Calculated properties

Crystal; Space group; System; Functional; Remark; log10 of the equilibrium association constant K = [XY]/([X][Y]) in dilute solution at 100 °C (pair and free-solute concentrations per host atom); log10 of the equilibrium association constant K = [XY]/([X][Y]) in dilute solution at 400 °C (pair and free-solute concentrations per host atom)
Cu; Fm-3m; Zr-C pair (Zr on Cu's site and interstitial C), 108-site supercell; r2SCAN; "not checked against measurements; only an order of magnitude, with no vibrational entropy"; 7.8; 4.8